{"formula": "Cs2AlGaC4O12", "sg": "P-1", "case": "-2% uniaxial strain along [100]", "xc": "r²SCAN", "median energy of the optical transitions [eV]": 13.21, "energy relative to the unstrained cell [meV/atom]": 2.364, "uniaxial stress, positive in tension [GPa]": -2.661}
{"formula": "B4BiAsSb2", "sg": "Amm2", "case": "+1.6% biaxial strain in the (001) plane", "xc": "LAK", "median energy of the optical transitions [eV]": 5.053}
{"formula": "Li2CdSiS2Se2", "sg": "Fmm2", "xc": "PBEsol", "median energy of the optical transitions [eV]": 5.888}
{"formula": "Sr2SnO4", "sg": "P42/ncm", "case": "+1% uniaxial strain along [001]", "xc": "r²SCAN", "median energy of the optical transitions [eV]": 9.375, "energy relative to the unstrained cell [meV/atom]": 0.709, "uniaxial stress, positive in tension [GPa]": 1.618}
{"formula": "In4AlP4Sb", "sg": "Imm2", "case": "at 4 GPa", "xc": "MGGAC", "median energy of the optical transitions [eV]": 5.011}
{"formula": "Cs2Zn2AsP", "sg": "P-6m2", "xc": "TASK", "median energy of the optical transitions [eV]": 4.974}
{"formula": "calcite-type aluminium orthoborate", "xc": "MGGAC", "median energy of the optical transitions [eV]": 15.48}
{"formula": "N", "sg": "Pa-3", "xc": "LDA", "median energy of the optical transitions [eV]": 10.74}
{"formula": "Ba2TeSe2", "sg": "I4/mmm", "xc": "PBEsol", "median energy of the optical transitions [eV]": 3.838, "hole mass (harmonic mean over directions) [m_e]": 0.554, "elastic constant C11 [GPa]": 71.58, "elastic constant C12 [GPa]": 30.25, "elastic constant C13 [GPa]": 0.62}
{"formula": "Ga2Al4P5As", "sg": "P3m1", "case": "-3% biaxial strain in the (0001) plane", "xc": "r²SCAN", "median energy of the optical transitions [eV]": 5.188, "energy relative to the unstrained cell [meV/atom]": 24.93, "mean in-plane stress, positive in tension [GPa]": -6.607}
{"formula": "Cs5AuO2Te", "sg": "P4/mmm", "xc": "revTPSS", "median energy of the optical transitions [eV]": 5.714}
{"formula": "orthorhombic CsPbBr3", "sg": "Pnma", "xc": "PBEsol", "median energy of the optical transitions [eV]": 5.715}